Calculated properties

1. fluorinated α-Al2O3(0001), with 10.2 F per nm², top Al atom (originally bonded to 3 F and 3 O) carrying 1 TMEDA (TMEDA = tetramethylethylenediamine), in a rebuilt form of the surface, 1.37 nm² cell: r2SCAN+rVV10 (remark: the starting site has a lower form; the surface has many rebuilt forms, and lower ones may exist) Bader charge of the Al atom 2.59 e, total Bader charge of the ligands 0.11 e, outward displacement of the Al atom -0.01 Å, length of the Al atom's shortest bond to the surface 1.80 Å, number of the Al atom's remaining bonds to the surface 5
2. α-AlF3(01-12), 5c site, top Al atom (originally bonded to 5 F) carrying 1 I (the surface has 1 F fewer), A = 1.92 nm² per surface cell: r2SCAN+rVV10 (remark: a state may be metastable) Bader charge of the Al atom 2.63 e, outward displacement of the Al atom 0.16 Å, length of the Al atom's shortest bond to the surface 1.78 Å, number of the Al atom's remaining bonds to the surface 5